{"compound": "initially bare GaAs(110), after adsorbing 2.2 O per nm²", "system": "reaction O(g) → O(surface), 1.35 nm² cell", "method": "rev-vdW-DF2//r2SCAN+rVV10", "remark": "r2SCAN+rVV10 missed its lab check on metals; a rebuilt layer, which a real surface needn't reach", "mean differential reaction energy over the range from zero to this coverage [eV]": -5.60}
{"compound": "individual Al adatom at the Pd(111) B-step with triangular microfacets", "method": "transition-state theory on r2SCAN+rVV10 with PBEsol's prefactor", "remark": "this method missed its lab check on barriers; the adatom is metastable, as it's lower once it enters or rearranges the surface; the slab's magnetism may be an artefact; the prefactor is assumed, and may be tenfold off; only a scale, as the barrier is under 3 kT", "frequency per pathway of exchange descent at the step edge at 250 °C [s⁻¹]": 4.5e+11, "frequency per pathway of exchange descent at the step edge at 400 °C [s⁻¹]": 7.3e+11}
{"compound": "aqueous-phase deprotonation reaction [La(H3SiO4)(H2O)7]²⁺ → [La(H3SiO4)(OH)(H2O)6]⁺ + H⁺", "system": "ligand, in any protonation state: silicate", "method": "ωB97M-V/C-PCM//B3LYP-D4 with no outer waters and a literature proton hydration energy", "remark": "the same calculation in ωB97M-V/SMD missed its lab check", "pK_a at 25 °C": 6.4}
{"compound": "WOF4(ads) → WOF3(ads) + F(ads) on tetragonal WSi2(112) (Si termination, F precoverage 14.5 nm⁻²)", "system": "1.24 nm² cell", "method": "optB88-vdW//rev-vdW-DF2", "remark": "the same calculation in rev-vdW-DF2 missed its lab check on clean surfaces' barriers; the layer has a lower arrangement that the search missed; the surface itself rearranges; the layer rearranges into a higher form than its reference, and a lower one may exist; may include a further rebuilding of the surface", "transition-state level on the energy profile, with the gas-phase reactant as zero [eV]": 1.32}
{"compound": "F-43m AlSb with [Mg_Al] = 1.1×10²¹ cm⁻³ (6.25% of Al sites)", "system": "periodic array of neutral dopants, at the undoped r2SCAN+rVV10 lattice, no spin-orbit coupling", "method": "TASK on r2SCAN geometries", "remark": "not checked against measurements", "shift of the valence band maximum on doping, referenced to the host atomic cores [eV]": 0.104, "unfolded spectral weight of the valence band maximum [%]": 96, "fraction of the valence band edge state on magnesium [%]": 0.6, "doping-induced conduction band edge shift (aligned at the host cores) [eV]": 0.088, "unfolded weight at the conduction band edge Ec [%]": 97, "magnesium character of the conduction band edge [%]": 0.5}
{"compound": "initially bare Si(111), with adatoms and rest atoms (2×2), after adsorbing 3.9 Cl per nm²", "system": "reaction Cl(g) → Cl(surface), 1.53 nm² cell", "method": "rev-vdW-DF2//r2SCAN+rVV10", "remark": "r2SCAN+rVV10 missed its lab check on metals", "mean differential reaction energy over the range from zero to this coverage [eV]": -3.97}
{"compound": "solid Fe(C7H7O2)2 (C7H7O2 has SMILES COC([O-])=C1C=CC=C1)", "system": "molecular crystal, space group C2/c, 4 formula units per primitive cell", "method": "rev-vdW-DF2", "dens. [g cm⁻³]": 1.653, "unique-axis length [Å]": 5.903}
{"compound": "RhH(PF3)4* → Rh(PF3)4* + H* on Rh(111) precovered with 1.9 PF3/nm²", "system": "1.57 nm² cell", "method": "harmonic transition-state theory on r2SCAN+rVV10//rev-vdW-DF2", "remark": "the same calculation in rev-vdW-DF2 missed its lab check on clean surfaces' barriers; the slab's lower magnetic state isn't used; may be too fast, as any rise to the separated fragments isn't counted", "log10 of the forward rate constant in s⁻¹ at 200 °C": 12.1, "log10 of the forward rate constant in s⁻¹ at 300 °C": 12.3, "log10 of the forward rate constant in s⁻¹ at 400 °C": 12.4, "log10(reaction probability per collision from the gas) at 300 °C, site blocking by the layer ignored": 0.0}
{"compound": "CH2CCH2 on the Ni-terminated (100) surface of δ-Ni2Si (axes b < a < c) bearing 8.6 SiCl species per nm²", "system": "1.05 nm² cell", "method": "r2SCAN+rVV10//rev-vdW-DF2", "remark": "the same calculation in rev-vdW-DF2 missed its lab check on clean surfaces; the layer has a lower arrangement that the search missed; it binds differently on the clean surface", "ΔΔE_ads vs. clean surface (positive = weaker binding) [eV]": 1.73}
{"compound": "adsorbate-free rutile-type SnO2(110)", "system": "ordered monolayer of the thiol C11H24OS (R-SH → RS* + H*, R = 11-hydroxyundecyl, H* on a surface anion), 4.66 molecules per nm², 2 per cell", "method": "r2SCAN+rVV10 on rev-vdW-DF2 geometries", "remark": "this kind of calculation missed its lab check; sensitive to the slab's thickness; such changes were mostly too negative; may be far off, as the layer closes the slab's gap", "ΔΦ (vacuum level shift, no band bending) [eV]": -1.52}
{"compound": "AlH3(N(CH3)3) adsorbate on the Al-terminated (100) surface of NiAl", "method": "rev-vdW-DF2", "ΔZPE_ads [eV]": 0.07, "Δφ on adsorption at 1.0 nm² per adsorbate [eV]": -1.58, "ω_max of the adsorbate (harmonic) [cm^-1]": 3043}
{"compound": "bulk ZnO (P63mc) in which tantalum occupies 6.25% of the zinc positions (impurity density 2.6×10²¹ cm⁻³)", "system": "periodic array of neutral dopants, at the undoped r2SCAN lattice, site symmetry 1, no spin-orbit coupling", "method": "r2SCAN", "remark": "not checked against measurements; the host is distorted throughout the cell; another form is close in energy, and other methods may prefer it; its carriers are neither clearly free nor bound", "energy of the lowest VBM-derived level in the doped crystal relative to the undoped VBM [eV]": -0.568, "lowest-sublevel spectral weight of the split valence band edge Ev [%]": 7, "doping-induced shift of the second-lowest sublevel of the split valence band edge [eV]": -0.047, "VBM spectral weight (second split component from the bottom) [%]": 52}
{"compound": "antipolar o-ZrO2 (Pbca) with 6.25% Er cation substitution compensated by 1.56% vacancies on the O sublattice", "system": "clamped to the polar phase's (001) plane at +2% biaxial strain, in its own lowest orientation, one quasi-random Zr30Er2O63 cell", "method": "HSE06 on r2SCAN+rVV10 geometries", "remark": "not checked against measurements; 4f levels left out", "highest occupied level relative to that of the polar Pca2_1 film, aligned at the anions [eV]": -0.09, "anion-aligned conduction band edge, with the polar Pca21 film's conduction band edge as zero [eV]": 0.05}
{"compound": "an adlayer of dmbd on Al/Ru-terminated RuAl(110)", "system": "1.77 nm² cell, dmbd: 2,3-dimethylbutadiene", "method": "optB88-vdW//rev-vdW-DF2", "remark": "not checked against measurements; lies above a mixture of thinner and denser layers in rev-vdW-DF2", "E_ads per adsorbate at 2.8 nm⁻² (average, negative = bound) [eV]": -1.32}
{"compound": "TaN", "space_group": "Fm-3m, No. 225", "system": "suspended (110)-oriented film, 1.09 nm in thickness,, 7 atomic layers, 300 K, current along [1-10]", "method": "PBEsol on rescaled r2SCAN geometries", "remark": "not checked against measurements", "conductance per unit width in the ballistic limit (Fermi energy shifted by -0.2 eV) [G₀/nm]": 9.60, "conductance per unit width in the ballistic limit (Fermi energy shifted by -0.1 eV) [G₀/nm]": 10.4, "conductance per unit width in the ballistic limit (Fermi energy shifted by +0.1 eV) [G₀/nm]": 9.16, "conductance per unit width in the ballistic limit (Fermi energy shifted by +0.2 eV) [G₀/nm]": 9.14}
{"compound": "reaction Co(acac)2* → Co(acac)* + acac* on Co/Si-terminated CoSi2(110)", "system": "acac: acetylacetonate", "method": "rev-vdW-DF2", "remark": "this method missed its lab check", "barrier height from the adsorbed reactant to the transition state [eV]": 0.94, "transition-state level on the energy profile, with the gas-phase reactant as zero [eV]": -2.14}
{"compound": "bilayer of GaSe-type GaInS2 (S-In-Ga-S from the bottom) on GaSe-type GaInS2 (S-Ga-In-S from the bottom) in AbbA BaaB stacking", "system": "sites lettered from the bottom, anions in capitals", "method": "optB86b-vdW", "remark": "not checked against measurements", "vertical distance between the nearest atomic planes of adjacent layers [Å]": 3.032, "wavenumber of the rigid-layer shear mode [cm^-1]": 14.3, "layer-breathing phonon frequency with the layers treated as rigid [cm^-1]": 29.1}
{"compound": "beta-Si3N4", "space_group": "P6_3/m, No. 176", "system": "complex of a substitutional phosphorus impurity at the silicon site and a substitutional germanium impurity at the silicon site, net spin 1 μB at charge 0 and 0 μB at charge -1, in a metastable form at charge 0", "method": "r2SCAN", "remark": "one charge is never the lowest (negative U); it has rearranged away from the named sites", "generalised configuration coordinate offset ΔQ between the 0 and -1 charge states [amu^½ Å]": 8.59, "peak atomic displacement for the 0/-1 charge-state pair [Å]": 1.41}
{"compound": "SiO2 on the polar faces of Al0.25Ga0.75N", "system": "O atom (bonded to 1 Si at 1.58 Å and 1 Ga at 1.80 Å with an angle of 124°; 3.1 Å from the defect's centre; 1.4 Å into the amorphous SiO2 from the interface at the N face (000-1) of Al0.25Ga0.75N) at an N dangling bond (backed by two Ga and one Al) with O in place of the N (charge 0; 1.1 Å into the Al0.25Ga0.75N from the interface at the N face (000-1) of Al0.25Ga0.75N) in a stack", "method": "PBEsol ΔSCF on HSE06 geometries", "remark": "atoms' shifts narrowly missed their lab check; one small model of the interface", "ΔEB(O 1s) referenced to the average line position inside the a-SiO2 layer without the defect [eV]": -0.82, "oxygen 1s chemical shift excluding final-state screening, referred to the average photoemission line inside the amorphous SiO2 film without the defect [eV]": -0.11, "final-state relaxation component of the oxygen 1s photoemission shift from the average line inside the amorphous SiO2 before the defect is introduced [eV]": -0.71}
{"compound": "Si2N2O", "space_group": "Cmc21", "system": "Ti on Si's site, net spin 0 μB at charge 0 and 1 μB at charge -1", "method": "HISS", "remark": "such barriers missed their lab check, and real ones can be far lower", "classical barrier for electron capture at charge state 0 (configuration-coordinate diagram) [eV]": 0.93, "Marcus electron-capture barrier, q = 0 [eV]": 0.83}
{"compound": "reaction SiH3N(CH3)2* → N(CH3)2* + SiH3* on Co/Si-terminated CoSi(100) precovered with 8.5 Cl per nm²", "system": "1.17 nm² cell", "method": "RPBE//rev-vdW-DF2", "remark": "the surface itself rearranges; the layer rearranges into a higher form than its reference, and a lower one may exist; a lower path, on which other bonds change too, may exist; only an estimate, as no saddle converged; it binds differently on the clean surface", "change in apparent activation energy relative to the clean surface, both measured from the gas phase [eV]": 5.41}
{"compound": "a-InGaZnO4 at a low density of 5.24 g/cm³", "system": "hydroxyl's O at interstitial H (charge -1; with two electrons trapped on metals)", "method": "r2SCAN ΔSCF", "remark": "a learned potential made the glass; some sites may ionize in a larger cell; some sites aren't minima in HSE06; most sites include a lasting rearrangement of the glass; most sites are probably less stable than at charge +1", "intersite spread in the chemical shift of the O 1s photoelectron binding energy (1σ, 34 sites) [eV]": 0.41}
{"compound": "cubic Y2O3", "space_group": "Ia-3, No. 206", "system": "complex of a missing oxygen atom and a substitutional silicon impurity at the yttrium site, charge 0, spin 1/2, on the Y site with 6 O at a mean 2.28 Å, about C1 symmetry", "method": "DD-PBE0 on HSE06 geometries", "remark": "this charge is never the stable one", "spin population summed over all O atoms [electrons]": 0.28, "spin population summed over all Si atoms [electrons]": 0.42, "spin population summed over all Y atoms [electrons]": 0.29}
{"compound": "bare monoclinic ZrO2(-111)", "system": "reaction GaMe3 → GaMe2* + Me* (dissociative adsorption), 1.33 nm² cell", "method": "r2SCAN+rVV10", "remark": "the saddle may be that of another motion", "TS bond length of the new Ga-O bond [Å]": 1.84, "TS bond length of the new C-Zr bond [Å]": 2.29, "saddle-point distance R(Ga···C) of the bond broken in the reaction [Å]": 3.15}